DFT results

When the CoFeNi₂ (112̄0) surface (P3̄m1, no. 164) (6.2-Å-thick slab) is calculated with DFT-HSE06 (remark: doubtful: it includes the strain energy of another functional's geometry), the surface energy σ is 1.56 J/m^2.

We ran DFT-r2SCAN on the B₆MoZr₂ (101̄0) surface (P6/mmm, no. 191) (9.3-Å-thick slab) and found that its surface energy σ is 2.65 J/m^2.

We ran DFT (LDA) on the CrRh (110) surface (P4/mmm, no. 123) (5.5-Å-thick slab) (remark: doubtful: it includes the strain energy of another functional's geometry) and found that its surface energy σ is 4.04 J/m^2.

We ran DFT-HSE06 on the C₂GeInSc₄ (112̄0) surface (P6̄m2, no. 187) (8.2-Å-thick slab) (remark: doubtful: it includes the strain energy of another functional's geometry) and found that its surface energy σ is 1.55 J/m^2.

When the BaMg₃ (0001) surface (P6₃/mmc, no. 194) (8.0-Å-thick slab) is calculated with DFT-r2SCAN (remark: doubtful: the cell, or its vacuum, may be too small for this result), the surface energy σ is 0.51 J/m^2.

When the LiNbO3-type LiO₃Re (112̄0) surface (10.1-Å-thick slab) is calculated with DFT-HSE06 (remark: doubtful: it includes the strain energy of another functional's geometry), the surface energy σ is 0.96 J/m^2.

We ran SCAN+rVV10 on the MgZnZr₄ (110) surface (P4/mmm, no. 123) (8.9-Å-thick slab) (remark: doubtful: it includes the strain energy of another functional's geometry) and found that its surface energy σ is 1.74 J/m^2.

When the Ni₃W₄ (010) surface (Cm, no. 8) (6.6-Å-thick slab) is calculated with WC (remark: doubtful: it includes the strain energy of another functional's geometry), the surface energy σ is 3.23 J/m^2.

We ran DFT (LDA) on the CuIn₂Ni₂ (101̄0) surface (P3̄m1, no. 164) (14.3-Å-thick slab) (remark: doubtful: it includes the strain energy of another functional's geometry) and found that its surface energy σ is 1.78 J/m^2.

We ran DFT-HSE06 on the As₂BaP (001) surface (C2/m, no. 12) (4.5-Å-thick slab) and found that its surface energy σ is 0.38 J/m^2.

When the MoTa₅ (100) surface (C2/m, no. 12) (14.7-Å-thick slab) is calculated with r2SCAN+SOC (remark: doubtful: it includes the strain energy of another functional's geometry), the surface energy σ is 2.76 J/m^2.

When the MgN₄Zr₃ (100) surface (I4/mmm, no. 139) (6.8-Å-thick slab) is calculated with DFT-r2SCAN, the surface energy σ is 1.50 J/m^2.